r²SCAN run on CoWMo6 (space group C2/m) (remark: not the ground state; doubtful: the cell and its end members may not have kept one structure) finished: ΔH_mix relative to WMo₃ (Immm) and CoMo₃ (Immm) = 7.205 meV atom⁻¹